a-HfO<sub>2</sub> (6.7 OH/nm²), reaction O-H* + Hf(NEtMe)4 → O-Hf(NEtMe)3* + HNEtMe (Hf(NEtMe)4 = tetrakis(ethylmethylamido)hafnium) at a full inhibitor layer of aniline (bound by aniline + OH* → C6H6N* + H2O; 4.2 per nm²), less one molecule per cell,, supercell area 1.19 nm², p<sub>gas</sub> = 10 Pa / transition-state theory on HSE06-D3(BJ)//r2SCAN+rVV10 (remark: not checked against measurements; a surface atom is drawn up, over an unknown barrier; an unconfirmed saddle; crowded by its periodic images; one patch of a glass that a learned potential made; with estimated vibrations) / log10(k/s⁻¹) from the adsorbed state at 250 °C: -0.1
clean Ru(0001) surface, reaction Hf(NMe2)4 → C8H23HfN4* + H* (by C-H scission; Hf(NMe2)4 = tetrakis(dimethylamido)hafnium) at a full inhibitor layer of 1,2,4-triazole (bound by triazole → C2H3N3*; 3.8 per nm²), less one molecule per cell,, supercell area 1.57 nm², p<sub>gas</sub> = 10 Pa / transition-state theory on rev-vdW-DF2//r2SCAN+rVV10 (remark: not checked against measurements; an unconfirmed saddle; with estimated vibrations) / log10(k/s⁻¹) from the adsorbed state at 250 °C: 5.4
bare Cu(111), reaction Ru(dmbd)(CO)3 → Ru(dmbd)(CO)2* + CO* (Ru(dmbd)(CO)3 = tricarbonyl(2,3-dimethylbutadiene)ruthenium) at a full inhibitor layer of acetic acid (bound by AcOH → C2H3O2* + ½ H2; 6.7 per nm²), 1.48 nm² cell, gas at 10 Pa / transition-state theory on rev-vdW-DF2//r2SCAN+rVV10 (remark: not checked against measurements; a higher saddle may lie on the way; a surface atom is drawn up, over an unknown barrier; from a constrained structure, not a true saddle; with estimated vibrations) / log10(k/s⁻¹) from the adsorbed state at 250 °C: -11.0
bare W(110), reaction Mo(NtBu)2(NMe2)2 → Mo(NtBu)(NMe2)2* + NtBu* (Mo(NtBu)2(NMe2)2 = bis(tert-butylimido)bis(dimethylamido)molybdenum) at a full inhibitor layer of butanal (bound by butanal → C4H7O* + ½ H2; 4.0 per nm²), less one molecule per cell,, 1.48 nm² cell, gas at 10 Pa / transition-state theory on rev-vdW-DF2//r2SCAN+rVV10 (remark: not checked against measurements; an unconfirmed saddle; its electronic state is in doubt; with estimated vibrations) / log10(k/s⁻¹) from the adsorbed state at 250 °C: -13.7
a-Al<sub>2</sub>O<sub>3</sub> (7.2 OH/nm²), reaction Hf(OiPr)4 → Hf(OiPr)3* + OiPr* (Hf(OiPr)4 = tetraisopropoxohafnium), supercell area 2.22 nm², p<sub>gas</sub> = 10 Pa / transition-state theory on ωB97M-V//r2SCAN+rVV10 (remark: r2SCAN+rVV10 missed its lab check on sticking probabilities; a higher saddle may lie on the way; an unconfirmed saddle; includes a surface proton's move; one patch of a glass that a learned potential made; other bonds change too; the saddle may be that of another motion; the slab has a lower form; with estimated vibrations) / log10(k/s⁻¹) from the adsorbed state at 250 °C: 12.2
amorphous Si<sub>3</sub>N<sub>4</sub>, surface groups: 4.3 NH<sub>2</sub>/nm² + 4.3 NH/nm², reaction N-H* + HfCpCl3 → N-HfCl3* + CpH (HfCpCl3 = trichloro(cyclopentadienyl)hafnium), supercell area 1.16 nm², p<sub>gas</sub> = 10 Pa / transition-state theory on rev-vdW-DF2//r2SCAN+rVV10 (remark: this method missed its lab check on sticking probabilities; its edge-sharing tetrahedra may be unusually reactive; one patch of a glass that a learned potential made; the slab has a lower form; with estimated vibrations) / log10(k/s⁻¹) from the adsorbed state at 250 °C: -2.8
a-SiO<sub>2</sub> (4.1 OH/nm²), reaction O-[C4H12NSi]* + Hf(OiPr)4 → O-Hf(OiPr)3* + [C4H12NSi]OiPr (Hf(OiPr)4 = tetraisopropoxohafnium) at a full inhibitor layer of bis(dimethylamino)dimethylsilane (bound by SiMe2(NMe2)2 + H* → SiC4H12N* + C2H7N; 2.1 per nm²), less one molecule per cell,, supercell area 1.45 nm², p<sub>gas</sub> = 10 Pa / transition-state theory on HSE06-D3(BJ)//r2SCAN+rVV10 (remark: not checked against measurements; an unconfirmed saddle; crowded by its periodic images; one patch of a glass that a learned potential made; the reference layer relaxed to a lower form; the slab has a lower form; with estimated vibrations) / log10(k/s⁻¹) from the adsorbed state at 250 °C: -6.4
native-oxide model for ruthenium consisting of a disordered RuO<sub>2</sub> layer on Ru(0001) with 3.8 OH per square nanometre, reaction O-[C3H9Si]* + Hf(NMe2)4 → O-Hf(NMe2)3* + [C3H9Si]NMe2 (Hf(NMe2)4 = tetrakis(dimethylamido)hafnium) at a full inhibitor layer of (dimethylamino)trimethylsilane (bound by SiMe3(NMe2) + H* → SiC3H9* + C2H7N; 2.5 per nm²), less one molecule per cell,, supercell area 1.57 nm², p<sub>gas</sub> = 10 Pa / transition-state theory on optB88-vdW//r2SCAN+rVV10 (remark: not checked against measurements; from a constrained structure, not a true saddle; its electronic state is in doubt; one patch of a glass that a learned potential made; other bonds change too; the top may be a constrained point on the way into the layer; with estimated vibrations) / log10(k/s⁻¹) from the adsorbed state at 250 °C: -15.2
hydroxylated monoclinic ZrO2(-111), with 4.5 bridging OH per nm², reaction O-H* + HfCl4 → O-HfCl3* + HCl at a full inhibitor layer of (dimethylamino)trimethylsilane (bound by SiMe3(NMe2) + H* → SiC3H9* + C2H7N; 3.0 per nm²), 1.33 nm² cell, gas at 10 Pa / transition-state theory on ωB97M-V//r2SCAN+rVV10 (remark: not checked against measurements; a higher saddle may lie on the way; from a constrained structure, not a true saddle; the true top may be higher; with estimated vibrations) / log10(k/s⁻¹) from the adsorbed state at 250 °C: 3.9
bare Mo(110), reaction Mo(CO)6 → Mo(CO)5* + CO* at a full inhibitor layer of methanethiol (bound by MeSH → CH3S* + ½ H2; 7.8 per nm²), less one molecule per cell,, 1.54 nm² cell, gas at 10 Pa / transition-state theory on rev-vdW-DF2//r2SCAN+rVV10 (remark: not checked against measurements; from a constrained structure, not a true saddle; other bonds change too; the inhibitors move aside, over an unknown barrier; with estimated vibrations) / log10(k/s⁻¹) from the adsorbed state at 250 °C: -7.0